{"compound": "Ga4NAs2Sb", "space_group": "I-42m", "system": "C substituting for N, 1 in 4", "method": "r²SCAN+D3(BJ)-ATM", "energy of substitution [eV]": 2.0}
{"compound": "Sr2Pt4Ga3Si", "space_group": "C222", "system": "Ge_Ga center (4-fold site), 1 in every 9 substituted", "method": "PBEsol", "energy of substitution [eV]": 0.1}
{"compound": "TaNb2Mo3", "space_group": "Cmmm", "system": "Hf_Mo center (next to 4 Mo and 4 Nb), 1 in every 12 substituted", "method": "BEEF-vdW", "remark": "doubtful: it includes the strain energy of another functional's geometry", "energy of substitution [eV]": 0.4}
{"compound": "B6PAs3Sb2", "space_group": "P3m1", "system": "Se_As center (site 1 of 3), 1 in every 12 substituted", "method": "LDA", "remark": "doubtful: it includes the strain energy of another functional's geometry", "energy of substitution [eV]": 1.5}
{"compound": "ZrNiSi", "space_group": "P4/nmm", "system": "Al substituting for Ni, 1 in 8", "method": "PBEsol", "energy of substitution [eV]": 0.6}
{"compound": "PaO2", "space_group": "Fm-3m", "system": "Zr substituting for Pa, 1 in 8", "method": "r²SCAN", "energy of substitution [eV]": 1.0}
{"compound": "CrB-type niobium monoboride", "space_group": "Cmcm", "system": "Pt_Nb center, 1 in every 14 substituted", "method": "OFR2", "remark": "doubtful: it includes the strain energy of another functional's geometry", "energy of substitution [eV]": 2.4}
{"compound": "Ni5Al2Ge", "space_group": "C2/m", "system": "Ga substituting for Ge, 1 in 4", "method": "r²SCAN", "energy of substitution [eV]": -0.3}